r²SCAN predicts that monoclinic PtAg₃ [C2/m, no. 12] has a plasma frequency of 6.61 eV, a rms Fermi velocity of 9.34 ×10⁵ m/s, a resistivity times mean free path of 10.8 ×10⁻¹⁶ Ω m², a lowest plasma frequency of 6.11 eV, a highest plasma frequency of 7.16 eV and a resistivity times mean free path along best axis of 8.59 ×10⁻¹⁶ Ω m².